| compound | system | method | mean tantalum–ligand oxygen bond length [angstrom] | average Ta–OH bond length [angstrom] | count of donated hydrogen bonds to outer-sphere water | number of solute–outer water hydrogen bonds with the solute as acceptor |
|---|---|---|---|---|---|---|
| aqueous species Ta(H3SiO4)2(OH)4⁻ | octahedral, singlet, ligand bound by 2 O, protonated at O ×6; ligand, in any protonation state: silicate | B3LYP-D4/C-PCM with 12 explicit outer waters | 2.018 | 1.993 | 7 | 6 |